## adsorbate-free Pt (111) facet, surface Pt atom (bonded to 9 Pt, and to Si of the adsorbate; 0.2 Å above the adsorbate-free surface's top heavy atom; one of 2 alike) beside the adsorbed product of the step SiMe3* → SiMe2* + Me* (earlier: SiMe3(NMe2) dissociates at its bond to NMe2), surface coverage 0.94 nm⁻²
r2SCAN on r2SCAN+rVV10 geometries results
remark: the program warned about the relaxation's electronic state; the product may have lower forms
initial-state Bader charge of Pt (no core hole): -0.49 e
net Bader charge of the core-ionized platinum atom, core-hole charge included: -0.35 e